{"compound": "Ba2HfNbTe6", "space_group": "P21", "method": "DFT-r2SCAN", "average volume per atom [Å³ per atom]": 35.4}
{"compound": "Sn2Se2S", "space_group": "R-3m, no. 166", "method": "rev-vdW-DF2", "average volume per atom [Å³ per atom]": 25.1}
{"compound": "Zn11Fe2O14", "space_group": "R3m, no. 160", "method": "r2SCAN+U", "average volume per atom [Å³ per atom]": 11.6}
{"compound": "SrHf2O5", "space_group": "P21/c, no. 14", "method": "DFT-r2SCAN", "average volume per atom [Å³ per atom]": 11.6}
{"compound": "CaC2As2", "space_group": "P-1", "method": "DFT-r2SCAN", "average volume per atom [Å³ per atom]": 17.9}
{"compound": "MnFe3B2", "space_group": "Pmmn, no. 59", "method": "DFT-r2SCAN", "average volume per atom [Å³ per atom]": 9.4}
{"compound": "MoSe", "space_group": "Pnma, no. 62", "method": "r2SCAN+rVV10", "average volume per atom [Å³ per atom]": 16.5}
{"compound": "Cu2Hg2SiSe5", "space_group": "C2221, no. 20", "method": "r2SCAN+rVV10", "average volume per atom [Å³ per atom]": 23.3}
{"compound": "TaVGe2", "space_group": "Pbam, no. 55", "system": "nonmagnetic calculation", "method": "DFT-r2SCAN", "average volume per atom [Å³ per atom]": 15.8}
{"compound": "Ru2IrO7", "space_group": "P21/c, no. 14", "method": "r2SCAN+rVV10", "average volume per atom [Å³ per atom]": 10.6}
{"compound": "Mg3MoN4", "space_group": "C2, no. 5", "method": "DFT-r2SCAN", "average volume per atom [Å³ per atom]": 10.3}
{"compound": "Mg4Si", "space_group": "I4/m, no. 87", "method": "DFT-r2SCAN", "average volume per atom [Å³ per atom]": 20.1}